Computed values

1. Ti4Mo3 (space group C2/m), (100) surface, 9.5 Å film: HSE (remark: doubtful: it includes the strain energy of another functional's geometry) surface energy γ 2.71 J m-2
2. BaIrPdIn2 (space group P4/nmm), (100) surface, 9.3 Å thick layer: PET-OMat-S (machine-learned potential) surface energy γ 0.65 J m-2
3. SnZnSe2 (space group P63mc): r²SCAN+D3(BJ) unit-cell parameter a 3.966 Å, c-axis lattice parameter 16.09 Å
4. Sc4BiTe2Se (space group P2/m), substitutional Cl impurity at the Se site (ClSe), substitution level 1/4: DFT-LDA (remark: doubtful: it includes the strain energy of another functional's geometry) substitution energy E_sub 0.98 eV
5. BeLa3AlS7 (space group P63), Sn substituting for Al, 1 in 4: HISS (remark: doubtful) calculated width of the largest electronic gap close to EF 1.392 eV
6. InSb3S2Te4 (space group P1), neutral Sb vacancy defect (VSb) (site 2 of 3), 30-atom supercell, elemental reference states: r²SCAN+D3(BJ) formation energy E_f 1.53 eV
7. Ag2S2O7 (space group P-1): TASK calculated width of the largest electronic gap close to EF 3.595 eV, calculated ε(lowest unoccupied) − ε(highest occupied) 3.595 eV
8. Au3GaSn (space group P21/m): r²SCAN+SOC (remark: doubtful: it includes the strain energy of another functional's geometry) heat of formation -0.11 eV/atom
9. CeNi2P2 (space group I4/mmm), (100) surface, 5.8 Å thick layer: PET-OMat-S (machine-learned potential) surface energy γ 1.37 J m-2
10. SnGeO3 (space group P21/c), substitutional Sb impurity at the Ge site (SbGe), substitution level 1/8: rev-vdW-DF2 (remark: doubtful) total magnetic moment per cell 0.287 μB, highest spin moment of any atom 0.044 μB
11. RbSn2Cl5 (space group Fmmm), substitutional Au impurity at the Sn site (AuSn), substitution level 1/8: HSE calculated width of the largest electronic gap close to EF 2.716 eV, total magnetic moment per cell 1 μB, highest spin moment of any atom 0.237 μB
12. Sc15Mo3N17F (space group P1): r²SCAN DOS within ~0.4 eV of EF 0.325 states/eV per atom
13. YGa6AlN8 (space group P-42m), neutral N vacancy defect (VN) (next to 3 Ga and 1 Y), 32-atom supercell, elemental reference states: GGA-PBEsol formation energy E_f 2.80 eV
14. Ca2Pt3Sn (space group R-3m), substitutional Ni impurity at the Pt site (NiPt), substitution level 1/12: r²SCAN+rVV10 DOS within ~0.4 eV of EF 0.436 states/eV per atom
15. Be3ZnTe4 (space group P-43m): PET-MAD-S 1.6 (machine-learned potential) bulk modulus B 53 GPa
16. iridium monoboride (space group Pnma), (001) surface, 8.1 Å thick layer: PET-MAD-S 1.6 (machine-learned potential) surface energy γ 2.71 J m-2